GGA-PBEsol run on Zr-Hf-Ru compound ZrHf2Ru3 (space group No. 123) (remark: without LO-TO splitting) finished: top optical phonon = 251 cm⁻¹
HSE06+D3(BJ) run on TiSTe (space group R-3m) (remark: without LO-TO splitting) finished: top optical phonon = 385 cm⁻¹
GGA-PBEsol run on NaHS (space group No. 11) (remark: without LO-TO splitting) finished: top optical phonon = 2502 cm⁻¹
r²SCAN+rVV10 run on SnZnSe2 (tin zinc selenide) (space group No. 186) (remark: without LO-TO splitting) finished: top optical phonon = 232 cm⁻¹
SevenNet-0 (machine-learned potential) run on In-Sn compound InSn (space group No. 123) (remark: without LO-TO splitting) finished: top optical phonon = 48 cm⁻¹
GGA-PBEsol run on Ta-Co-Cu compound Ta2Co3Cu (space group No. 166), sheared by +2.25% between the [0001] and [1-100] axes (remark: without LO-TO splitting) finished: top optical phonon = 399 cm⁻¹
r²SCAN run on C40 VSi2, (11-20) plane strained biaxially by -1% (remark: without LO-TO splitting) finished: top optical phonon = 447 cm⁻¹
r²SCAN run on WPtHg (space group P4/nmm), on the lattice of WPtAg (remark: without LO-TO splitting) finished: top optical phonon = 228 cm⁻¹